{"compound": "bare Au(111) substrate", "system": "ordered monolayer of the phosphonic acid C18H39O3P (R-PO(OH)2 → RPO3* + H2, R = octadecyl), 3.92 × 10¹⁴ molecules/cm², 2 per cell", "method": "rev-vdW-DF2", "remark": "this kind of calculation missed its lab check; such changes were mostly too negative; without the herringbone reconstruction", "change in work function on coating [eV]": 0.01}